First-principles data

| formula | space group | functional | formation energy per atom [eV per atom] |
|---|---|---|---|
| GaAsP2S6 | R3 | rVV10 | -0.3 |
| tantalum zirconium nitride (TaZrN2) | P-6m2 | LAK | -1.4 |